Computed values

When LaYCN2O2 (P3m1) (at 10 GPa) is calculated with HISS+SOC, the lowest q = 0 optical phonon frequency ν_opt (minus sign if imaginary) is 107.0 cm-1.
When IrMo2Si3 (P4/mmm, tetragonal) is calculated with MACE-MPA-0 (machine-learned potential), the lowest q = 0 optical phonon frequency ν_opt (minus sign if imaginary) is -56.38 cm-1.
When Zn2MgO3 (P3m1, trigonal) (+4.5% equibiaxial strain in (0001)) is calculated with PBEsol on HSE06 bands with spin–orbit coupling, the electron mobility (directional average, 300 K) is 274.6 cm²/Vs, the electron mobility at 300 K averaged over directions in the strained plane is 289.4 cm²/Vs and the μe,⊥(300 K) along the strain-plane normal is 244.9 cm²/Vs.
When Ir2NbZr2 (Immm, orthorhombic) is calculated with r²SCAN, the G_Hill is 48.95 GPa, the E_VRH is 135.2 GPa, the ν (Hill average) is 0.381, the longitudinal sound velocity vl (polycrystalline) is 4.717 km s⁻¹, the transverse acoustic velocity vT in polycrystalline form is 2.070 km s⁻¹ and the Debye temperature derived from elastic moduli is 259.9 K.
When Al2NiPt (I-4m2, tetragonal) is calculated with SevenNet-l3i5 (machine-learned potential), the cell volume per atom is 13.4 Å³/atom.
When Co2MgCa2 (Immm, orthorhombic) is calculated with r²SCAN (remark: doubtful: it relaxed to a cell whose proportions differ from the given one's by over 8%), the cell volume per atom is 21.8 Å³/atom.
We ran LDA on AlNb (P-6m2, hexagonal) and found that its computed energy band gap is 0.00 eV.
We ran PBEsol on ordered RbIn0.5Ga0.5H2 (Amm2, orthorhombic) (lattice fixed to that of K2InGaH4) (remark: doubtful) and found that its static dielectric constant ε0 is 8.5.
When ordered LaIn0.5Ga1.5Al2 (Amm2, orthorhombic) (uniaxially strained by -0.8% along [001]) is calculated with PBEsol, the electronic DOS in a window of about ±0.2 eV centered on the Fermi energy is 0.523 states/eV per atom, the E_strain is 0.147 meV atom⁻¹ and the uniaxial tensile stress (negative in compression) is -0.503 GPa.
We ran PBEsol on NiAs-type aluminum arsenide (uniaxially strained by +2% along [0001]) and found that its electronic DOS in a window of about ±0.2 eV centered on the Fermi energy is 0.237 states/eV per atom, its avg. Fermi velocity vF is 6.076 10⁵ m/s and its uniaxial tensile stress (negative in compression) is 2.323 GPa.
When ordered InSe2.5S0.5 (P1, triclinic) (uniaxially strained by -1% along [001]) is calculated with HSE06+D3(BJ) (remark: without LO-TO splitting), the highest-frequency Γ mode without LO–TO splitting is 315 cm-1.
We ran r2SCAN+D3(BJ)-ATM+SOC on Rb2SCl4IBr (I4, tetragonal) (lattice fixed to that of K2SCl4IBr) and found that its computed Eg (direct) is 1.739 eV.